Crystal; Theory; Remark; Γ_hop per path in the easiest direction at 25 °C [s⁻¹]; Γ_hop per path in the easiest direction at 100 °C [s⁻¹]; Γ_hop per path in the easiest direction at 250 °C [s⁻¹]; Γ_hop per path in the easiest direction at 400 °C [s⁻¹]
single Si atom adsorbed on clean NiAl(110); transition-state theory on r2SCAN+rVV10; this method missed its lab check on barriers; 4000; 290000; 3.8e+07; 5.8e+08